Computed values

compound & symmetry & system & functional & remark & result \\
\hline
AlN & F-43m & cleavage on the (100) plane, with a stepped cut in a cell of 6.18 × 6.18 Å & r2SCAN+rVV10 on r2SCAN geometries & not checked against measurements; may depend on the slab's thickness & relaxed work of separation (both faces together, for the lowest structure found in r2SCAN) 8.40 J/m² \\
cubic Cu & #225 & (100) cleavage through a layer of substitutional Ni on Cu sites, Ni areal density 3.92 nm⁻², i.e. 1 per 4 in-plane primitive cells, uncharged cell, interlayer spacing 1.79 Å at the cut & PBEsol on rescaled r2SCAN geometries & not checked against measurements & relaxed work of separation (both faces together) 3.88 J/m² \\